First-principles data

Zn_i in α-GaN was studied in DD-RSH-CAM (remark: this charge state isn't settled), where its nearest-neighbor Zn-N distance (charge state +2) equals 1.99 Å.

Within HSE, Zn_i in BN (space group F-43m, No. 216) (remark: the guest may have taken a host atom's site) is found to have a nearest-neighbor Zn-N distance (charge state 0) of 1.79 Å, a nearest-neighbor Zn-N distance (charge state -1) of 1.82 Å and a nearest-neighbor Zn-N distance (charge state -2) of 1.82 Å.

Zn_i in ordered Sc0.125Al0.875N (space group Cm, No. 8) (an ordered alloy) was studied in DD-RSH-CAM, where its nearest-neighbor Zn-N distance (charge state +2) equals 1.94 Å, its nearest-neighbor Zn-N distance (charge state 0) equals 1.89 Å, its nearest-neighbor Zn-N distance (charge state -1) equals 1.83 Å and its nearest-neighbor Zn-N distance (charge state -2) equals 1.87 Å.

Zn_i in Si2CN4 (space group Aea2, No. 41) was studied in r²SCAN, where its nearest-neighbor Zn-N distance (charge state +2) equals 2.05 Å and its nearest-neighbor Zn-C distance (charge state 0) equals 2.59 Å.

Interstitial Zn in α-Si3N4 (space group P31c) was studied in HSE, where its nearest-neighbor Zn-N distance (charge state +1) equals 2.15 Å and its nearest-neighbor Zn-N distance (charge state 0) equals 2.42 Å.